DFT results

We ran ωB97M-V//r2SCAN+rVV10 on the reaction O-Mn(EtCp)* + NH3 → O-Mn(NH2)* + EtCpH (co-reactant's ligand exchange; following O-H* + Mn(EtCp)2 → O-Mn(EtCp)* + EtCpH; the grafted Mn is bonded to one O and one OH of the surface) on α-cristobalite SiO2(101) with 4.9 single silanols per nm² (1.63 nm² cell) (remark: r2SCAN+rVV10 missed its lab check on barriers; a lower path may exist; other bonds change too) and found that its reverse barrier (from the adsorbed products) is 1.69 eV.